* 4H-silicon carbide in P6$_{3}$mc, point defect Ti$_{i}$, 4H polytype, charge +2, spin 1, about C3v symmetry, nucleus: C with 4 Si at 1.88 to 1.89 Å, 4.81 Å from the atom with the most spin, mean of 6 alike: HSE06 hybrid DFT isotropic ¹³C hyperfine coupling a 2.45 MHz, axial ¹³C hyperfine coupling b (A∥ = a + 2b) 0.27 MHz, net spin on the atom (in its Voronoi cell) 0.005 electrons, net s spin on the atom (in its PAW sphere) 0.001 electrons, net p spin on the atom (in its PAW sphere) 0.002 electrons